Calculated properties

We ran HSE06 + transition-state theory with r2SCAN prefactors on interstitial H in loosely packed, low-density amorphous InGaZnO₄ (4.75 g/cm³) (simulation cell of 168 atoms, sample ID 6) (remark: a learned potential made the glass; the activation energy is too high, to judge by measurements) and found that its common logarithm of the defect's diffusion coefficient in cm² s⁻¹, charge state +1, 100 °C is -20.8, its common logarithm of the defect's diffusion coefficient in cm² s⁻¹, charge state +1, 200 °C is -16.8, its common logarithm of the defect's diffusion coefficient in cm² s⁻¹, charge state +1, 300 °C is -14.2 and its common logarithm of the defect's diffusion coefficient in cm² s⁻¹, charge state +1, 400 °C is -12.3.